Calculations on aqueous Si-O scission with HCl as the etching species (Si(OH)3-OSi(OH)3 cluster for SiO2) (3 further explicit waters, etchant at 1 mol/L, its parts already together, associative path) with ωB97M-V/SMD//B3LYP-D4 (remark: this method missed its lab check; the change with temperature is unreliable) yield an effective activation Gibbs energy at 80 °C (maximum rise above the lowest preceding minimum, reactants included) of 88.4 kJ mol⁻¹ and a log10 k (Eyring, per bond, k in s⁻¹, 80 °C, 1 M preassociated etchant) of -0.2.
With ωB97M-V/SMD//B3LYP-D4, we obtain for aqueous Si–N bond cleavage in Si(OH)3-NHSiH3 (Si3N4 cluster model) by H2O with the assistance of HF (3 further explicit waters, etchant at 1 mol/L, associative path) (remark: this method missed its lab check; the change with temperature is unreliable; ωB97M-V's Si-N barriers are far below those from measured etch rates) an activation free energy at 80 °C (largest rise from the reactants or any earlier minimum, on or off the pathway) of 61.1 kJ mol⁻¹ and a log10 of the per-bond transition state theory rate in s⁻¹ at 80 °C in 1 M etchant of 3.8.
With ωB97M-V/SMD//B3LYP-D4, we obtain for the aqueous cleavage of the B-O bond of [B(OH)3-OSiH3]⁻ (a cluster model of borosilicate glass) by water (helped by H3PO4) (3 further explicit waters, etchant at 1 mol/L, dissociative path) (remark: this method missed its lab check; the change with temperature is unreliable) an effective activation Gibbs energy at 80 °C (maximum rise above the lowest preceding minimum, reactants included) of 42.7 kJ mol⁻¹, a log10 of the per-bond transition state theory rate in s⁻¹ at 80 °C in 1 M etchant of 6.6, an effective activation Gibbs energy at 160 °C (maximum rise above the lowest preceding minimum, reactants included) of 44.4 kJ mol⁻¹ and a log10 of the per-bond transition state theory rate in s⁻¹ at 160 °C in 1 M etchant of 7.6.
With ωB97M-V/SMD//B3LYP-D4, we obtain for the oxidative attack of aqueous H2O2, together with HCl, on the Ge–Si bond of the SiGe model cluster Ge(SiH3)(OH)2-SiH3 (3 further explicit waters, etchant at 1 mol/L, its parts already together, multistep oxidation) (remark: this method missed its lab check; the change with temperature is unreliable; ωB97M-V's barriers for Ge and SiGe are far above those from measured etch rates) an effective activation Gibbs energy at 80 °C (maximum rise above the lowest preceding minimum, reactants included) of 91.0 kJ mol⁻¹ and a log10 k (Eyring, per bond, k in s⁻¹, 80 °C, 1 M preassociated etchant) of -0.6.
With ωB97M-V/SMD//B3LYP-D4, we obtain for aqueous Si-O scission with HF as the etching species (Si(OH)2F-OSi(OH)3 cluster for SiO2) (3 further explicit waters, etchant at 1 mol/L, associative path) (remark: this method missed its lab check; the change with temperature is unreliable) an effective activation Gibbs energy at 80 °C (maximum rise above the lowest preceding minimum, reactants included) of 49.3 kJ mol⁻¹ and a log10 of the per-bond transition state theory rate in s⁻¹ at 80 °C in 1 M etchant of 5.6.
With ωB97M-V/SMD//B3LYP-D4, we obtain for the reaction in which water breaks the Si-Cl bond of aqueous SiCl3-Cl (3 further explicit waters, in pure water, associative path) (remark: this method missed its lab check; the change with temperature is unreliable) an effective activation Gibbs energy at 80 °C (maximum rise above the lowest preceding minimum, reactants included) of 54.1 kJ mol⁻¹, a log10 k (Eyring, per bond, k in s⁻¹, 80 °C, pure water) of 4.9, an effective activation Gibbs energy at 160 °C (maximum rise above the lowest preceding minimum, reactants included) of 65.6 kJ mol⁻¹ and a log10 k (Eyring, per bond, k in s⁻¹, 160 °C, pure water) of 5.0.
Calculations on Si-Si cleavage by aqueous HF/HCl in silicon modeled as the SiH2(SiH3)-SiH3 cluster (3 further explicit waters, etchant at 1 mol/L, its parts already together, direct path with no adduct) with ωB97M-V/SMD//B3LYP-D4 (remark: this method missed its lab check; the change with temperature is unreliable) yield an effective activation Gibbs energy at 80 °C (maximum rise above the lowest preceding minimum, reactants included) of 141.7 kJ mol⁻¹ and a log10 k (Eyring, per bond, k in s⁻¹, 80 °C, 1 M preassociated etchant) of -8.1.
With ωB97M-V/SMD//B3LYP-D4, we obtain for Si–Si bond cleavage by aqueous OH⁻ at the (100)-like SiH(OH)-Si edge site of the H-terminated Si10 cage cluster (3 further explicit waters, etchant at 1 mol/L, associative path) (remark: this method missed its lab check; the change with temperature is unreliable) an effective activation Gibbs energy at 80 °C (maximum rise above the lowest preceding minimum, reactants included) of 58.8 kJ mol⁻¹ and a log10 of the per-bond transition state theory rate in s⁻¹ at 80 °C in 1 M etchant of 4.2.
Calculations on aqueous Ga-O scission with HF2⁻ as the etching species (Ga(OH)F(H2O)-OGa(OH)2(H2O) cluster for Ga2O3) (3 further explicit waters, etchant at 1 mol/L, a path on which the metal first binds the new group) with ωB97M-V/SMD//B3LYP-D4 (remark: this method missed its lab check; the change with temperature is unreliable; the metal has fewer neighbors than in many solids, so may react far more easily than its film; the metal may hold too few waters; ωB97M-V's barriers on metals are below measured ones; forms with a further bridge, which can be much lower, were left out) yield an effective activation Gibbs energy at 80 °C (maximum rise above the lowest preceding minimum, reactants included) of 39.1 kJ mol⁻¹ and a log10 of the per-bond transition state theory rate in s⁻¹ at 80 °C in 1 M etchant of 7.1.
Calculations on the aqueous cleavage of the Si-N bond of Si(CH3)3-NHSiH3 (a cluster model of SiCN) by H3PO4 (3 further explicit waters, etchant at 1 mol/L, direct path with no adduct) with ωB97M-V/SMD//B3LYP-D4 (remark: this method missed its lab check; the change with temperature is unreliable; ωB97M-V's Si-N barriers are far below those from measured etch rates) yield an effective activation Gibbs energy at 80 °C (maximum rise above the lowest preceding minimum, reactants included) of 57.5 kJ mol⁻¹, a log10 of the per-bond transition state theory rate in s⁻¹ at 80 °C in 1 M etchant of 4.4, an effective activation Gibbs energy at 160 °C (maximum rise above the lowest preceding minimum, reactants included) of 74.0 kJ mol⁻¹ and a log10 of the per-bond transition state theory rate in s⁻¹ at 160 °C in 1 M etchant of 4.0.
With ωB97M-V/SMD//B3LYP-D4, we obtain for Si–O bond scission by water in the aqueous phase for silicon oxynitride modeled as the Si(NHSiH3)(OSiH3)(OH)-OSiH3 cluster (3 further explicit waters, in pure water, associative path) (remark: this method missed its lab check; the change with temperature is unreliable) an effective activation Gibbs energy at 80 °C (maximum rise above the lowest preceding minimum, reactants included) of 94.1 kJ mol⁻¹, a log10 k (Eyring, per bond, k in s⁻¹, 80 °C, pure water) of -1.1, an effective activation Gibbs energy at 160 °C (maximum rise above the lowest preceding minimum, reactants included) of 110.8 kJ mol⁻¹ and a log10 k (Eyring, per bond, k in s⁻¹, 160 °C, pure water) of -0.4.
With ωB97M-V/SMD//B3LYP-D4, we obtain for Si(CH3)3–OSiH3 + H2F3⁻(aq) (Si–O cleavage, low-k SiCOH cluster model) (3 further explicit waters, etchant at 1 mol/L, direct path with no adduct) (remark: this method missed its lab check; the change with temperature is unreliable) an effective activation Gibbs energy at 80 °C (maximum rise above the lowest preceding minimum, reactants included) of 85.2 kJ mol⁻¹ and a log10 of the per-bond transition state theory rate in s⁻¹ at 80 °C in 1 M etchant of 0.3.
Calculations on F⁻-induced Ga–O bond scission in the Ga2O3 model cluster Ga(OH)F(H2O)-OGa(OH)2(H2O) in water (3 further explicit waters, etchant at 1 mol/L, a path on which the metal first binds the new group) with ωB97M-V/SMD//B3LYP-D4 (remark: this method missed its lab check; the change with temperature is unreliable; the metal has fewer neighbors than in many solids, so may react far more easily than its film; the metal may hold too few waters; ωB97M-V's barriers on metals are below measured ones; forms with a further bridge, which can be much lower, were left out) yield an effective activation Gibbs energy at 80 °C (maximum rise above the lowest preceding minimum, reactants included) of 27.9 kJ mol⁻¹ and a log10 of the per-bond transition state theory rate in s⁻¹ at 80 °C in 1 M etchant of 8.7.
With ωB97M-V/SMD//B3LYP-D4, we obtain for the aqueous cleavage of the Si-O bond of Si(OSiH3)3-OH (a cluster model of SiO2) by acid hydrolysis with H3O⁺ (3 further explicit waters, etchant at 1 mol/L, associative path) (remark: this method missed its lab check; the change with temperature is unreliable; probably too high, as the hydronium must stay beside the bond) an effective activation Gibbs energy at 80 °C (maximum rise above the lowest preceding minimum, reactants included) of 87.9 kJ mol⁻¹, a log10 of the per-bond transition state theory rate in s⁻¹ at 80 °C in 1 M etchant of -0.1, an effective activation Gibbs energy at 160 °C (maximum rise above the lowest preceding minimum, reactants included) of 102.9 kJ mol⁻¹ and a log10 of the per-bond transition state theory rate in s⁻¹ at 160 °C in 1 M etchant of 0.5.
With ωB97M-V/SMD//B3LYP-D4, we obtain for the aqueous cleavage of the B-O bond of [B(OH)F2-OSiH3]⁻ (a cluster model of borosilicate glass) by F⁻ (3 further explicit waters, etchant at 1 mol/L, dissociative path) (remark: this method missed its lab check; the change with temperature is unreliable; continuum solvation is poor at so high a charge) an effective activation Gibbs energy at 80 °C (maximum rise above the lowest preceding minimum, reactants included) of 141.4 kJ mol⁻¹ and a log10 of the per-bond transition state theory rate in s⁻¹ at 80 °C in 1 M etchant of -8.0.
With ωB97M-V/SMD//B3LYP-D4, we obtain for the aqueous cleavage of the Ge-S bond of Ge(OH)3-SGeH3 (a cluster model of sulfur-passivated germanium) by H3PO4 (3 further explicit waters, etchant at 1 mol/L, associative path) (remark: this method missed its lab check; the change with temperature is unreliable) an effective activation Gibbs energy at 80 °C (maximum rise above the lowest preceding minimum, reactants included) of 97.9 kJ mol⁻¹, a log10 of the per-bond transition state theory rate in s⁻¹ at 80 °C in 1 M etchant of -1.6, an effective activation Gibbs energy at 160 °C (maximum rise above the lowest preceding minimum, reactants included) of 116.4 kJ mol⁻¹ and a log10 of the per-bond transition state theory rate in s⁻¹ at 160 °C in 1 M etchant of -1.1.
With ωB97M-V/SMD//B3LYP-D4, we obtain for the aqueous cleavage of the Si-Si bond of Si(OSiH3)3-SiH3 (a cluster model of silicon under its native oxide) by F⁻ (3 further explicit waters, etchant at 1 mol/L, associative path) (remark: this method missed its lab check; the change with temperature is unreliable) an effective activation Gibbs energy at 80 °C (maximum rise above the lowest preceding minimum, reactants included) of 75.9 kJ mol⁻¹ and a log10 of the per-bond transition state theory rate in s⁻¹ at 80 °C in 1 M etchant of 1.6.
Calculations on the aqueous cleavage of the Si-O bond of Si(OH)-O at a corner of the cube Si8O12, whose other corners bear H (a cluster model of SiO2) by OH⁻ (3 further explicit waters, etchant at 1 mol/L, associative path) with ωB97M-V/SMD//B3LYP-D4 (remark: this method missed its lab check; the change with temperature is unreliable) yield an effective activation Gibbs energy at 80 °C (maximum rise above the lowest preceding minimum, reactants included) of 69.6 kJ mol⁻¹ and a log10 of the per-bond transition state theory rate in s⁻¹ at 80 °C in 1 M etchant of 2.6.
With ωB97M-V/SMD//B3LYP-D4, we obtain for the aqueous cleavage of the Si-N bond of SiF2-NH in the ring SiF2NH(SiH2NH)2 (a cluster model of silicon nitride) by water (3 further explicit waters, in pure water, associative path) (remark: this method missed its lab check; the change with temperature is unreliable; ωB97M-V's Si-N barriers are far below those from measured etch rates) an effective activation Gibbs energy at 80 °C (maximum rise above the lowest preceding minimum, reactants included) of 67.4 kJ mol⁻¹, a log10 k (Eyring, per bond, k in s⁻¹, 80 °C, pure water) of 2.9, an effective activation Gibbs energy at 160 °C (maximum rise above the lowest preceding minimum, reactants included) of 82.9 kJ mol⁻¹ and a log10 k (Eyring, per bond, k in s⁻¹, 160 °C, pure water) of 3.0.
With ωB97M-V/SMD//B3LYP-D4, we obtain for the aqueous oxidation of the Si-Si bond of SiH2(SiH3)-SiH3 (a cluster model of silicon) by Br2 (3 further explicit waters, etchant at 1 mol/L, one-step oxidation) (remark: this method missed its lab check; the change with temperature is unreliable; a lower path may exist) an effective activation Gibbs energy at 80 °C (maximum rise above the lowest preceding minimum, reactants included) of 97.7 kJ mol⁻¹ and a log10 of the per-bond transition state theory rate in s⁻¹ at 80 °C in 1 M etchant of -1.6.
With ωB97M-V/SMD//B3LYP-D4, we obtain for the aqueous cleavage of the Si-O bond of Si(OH)3-OH by HO2⁻ (keeping its O-O bond) (3 further explicit waters, etchant at 1 mol/L, associative path) (remark: this method missed its lab check; the change with temperature is unreliable) an effective activation Gibbs energy at 80 °C (maximum rise above the lowest preceding minimum, reactants included) of 60.8 kJ mol⁻¹ and a log10 of the per-bond transition state theory rate in s⁻¹ at 80 °C in 1 M etchant of 3.9.
Calculations on rupture of the silicon–oxygen bond of the low-k organosilicate model compound Si(OSiH3)2(CH3)-OSiH3 by the combined action of H3PO4 and H3O⁺ in an aqueous medium (3 further explicit waters, etchant at 1 mol/L, its parts already together, direct path with no adduct) with ωB97M-V/SMD//B3LYP-D4 (remark: this method missed its lab check; the change with temperature is unreliable) yield an effective activation Gibbs energy at 80 °C (maximum rise above the lowest preceding minimum, reactants included) of 81.8 kJ mol⁻¹, a log10 k (Eyring, per bond, k in s⁻¹, 80 °C, 1 M preassociated etchant) of 0.8, an effective activation Gibbs energy at 160 °C (maximum rise above the lowest preceding minimum, reactants included) of 97.5 kJ mol⁻¹ and a log10 k (Eyring, per bond, k in s⁻¹, 160 °C, 1 M preassociated etchant) of 1.2.
With ωB97M-V/SMD//B3LYP-D4, we obtain for the aqueous cleavage of the Si-O bond of SiF3-OSi(CH3)3 (a cluster model of a silylated oxide or low-k film) by H3PO4 (3 further explicit waters, etchant at 1 mol/L, associative path) (remark: this method missed its lab check; the change with temperature is unreliable) an effective activation Gibbs energy at 80 °C (maximum rise above the lowest preceding minimum, reactants included) of 68.7 kJ mol⁻¹, a log10 of the per-bond transition state theory rate in s⁻¹ at 80 °C in 1 M etchant of 2.7, an effective activation Gibbs energy at 160 °C (maximum rise above the lowest preceding minimum, reactants included) of 87.1 kJ mol⁻¹ and a log10 of the per-bond transition state theory rate in s⁻¹ at 160 °C in 1 M etchant of 2.4.
With ωB97M-V/SMD//B3LYP-D4, we obtain for Ge–Ge bond oxidation in GeH2(GeH3)-GeH3 (a germanium cluster model) by Cl2 in aqueous solution (3 further explicit waters, etchant at 1 mol/L, one-step oxidation) (remark: this method missed its lab check; the change with temperature is unreliable; ωB97M-V's barriers for Ge and SiGe are far above those from measured etch rates) an effective activation Gibbs energy at 80 °C (maximum rise above the lowest preceding minimum, reactants included) of 113.0 kJ mol⁻¹ and a log10 of the per-bond transition state theory rate in s⁻¹ at 80 °C in 1 M etchant of -3.9.